DFT results

Within r2SCAN with HSE06 band edges, Si(i) in ferroelectric LiNbO3 (using elemental reference phases for the atomic chemical potentials) (remark: a lower state may be missing; the guest may have taken a host atom's site; not checked against measurements) is found to have a formation energy (E_F = E_g/2) of -5.04 eV and a most stable charge state with the Fermi level at midgap of 4 e.
Within r2SCAN+rVV10, a 5-atom W cluster on bare β-Mo2N(001) (unreacted with the surface) (remark: this method missed its lab check; rests on an intact structure that is metastable against reacting with the surface; the slab's magnetism may be an artefact) is found to have an energy of the heaped or upright form less the flat-lying form of -0.19 eV.
the gas-phase dissociative electron attachment e⁻ + Rh(OMe)3 → Rh(OMe)2⁻ (rearranged) + OCH3 was studied in CCSD(T)//ωB97X-D3(BJ) (remark: not checked against measurements; a large triples correction), where its thermodynamic threshold (T = 0 K) equals 0.66 eV.
A Cl atom (bonded to Mo, and to Hf of the surface) of intact adsorbed MoO2Cl2 on bare m-HfO2(001) surface (θ = 0.95 nm⁻²) was studied in r2SCAN+rVV10 (remark: the surface is metastable, as it has a lower form; partly dissociated, with a bond stretched by over 18%; at best metastable, as a reacted form is lower; a bond of the surface opens), where its r(Cl-Mo) equals 2.67 angstrom, its distance from adsorbate Cl to the bonded surface Hf atom equals 2.52 angstrom and its vertical distance above the highest heavy atom of the adsorbate-free surface equals 1.8 angstrom.